Calculated properties

NbN on nitride planes Al·Al·Al·Al·Ga·Al·Al·Ga·Al·Al·Ga·Al on GaN at −0.3% strain, In in channel plane 3 by PBE (remark: planes in order from the GaN) → sheet density 18.2 10¹²/cm², mean barrier height 1.42 eV, least buckling of a nitride plane 0.57 Å, depth of the electron gas 5.88 Å, subband splitting 0.968 eV
TiC on nitride planes Al·Al·Al·Al·Al·Al·Al·Al·Al·Al·Al·Al·Al on GaN at −2.4% strain, In in channel plane 2 by PBE (remark: planes in order from the GaN) → sheet density 16.9 10¹²/cm², mean barrier height 2.41 eV, least buckling of a nitride plane 0.61 Å, depth of the electron gas 3.81 Å, subband splitting 1.04 eV